DFT results

1. GaAl4N5 (space group R3m): DFT-PBEsol ne − no -0.003
2. KVCl6 (space group F-43m, #216): DFT-PBEsol ne − no 0.000